Computed values

Task: estimate the PBEsol+SOC result for PrPd2In (Fm-3m, #225).
Answer: net magnetization 0.51 Bohr magnetons per atom

Task: estimate the WC result for SrCoGaO6 (P-31c).
Answer: net magnetization 0.44 Bohr magnetons per atom

Q: What does GGA-PBEsol give for ZrMnGe (I4/mmm, #139) (+2.25% uniaxial strain along [001], other dimensions held)?
A: The net magnetization is 0.61 Bohr magnetons per atom.

Q: What does SOGGA give for ScCr2Ge2 (I4/mmm) (-1.5% biaxial strain in the (001) plane)?
A: The net magnetization is 0.00 Bohr magnetons per atom.